Computed values

| Compound | Space group | Case | Theory | Result |
|---|---|---|---|---|
| CoPtO<sub>3</sub> | Cmmm | - | r²SCAN | N(E) within ~0.4 eV of E<sub>F</sub> 0.259 states/eV per atom; degree of spin polarisation around E<sub>F</sub> -79.78 %; largest local magnetic moment (spin contribution) 2.696 μ_B |
| TiPdTe<sub>4</sub> | P-3m1 | substitutional Sn on the Ti site, site fraction 1/4 | vdW-DF2 | N(E) within ~0.4 eV of E<sub>F</sub> 0.455 states/eV per atom |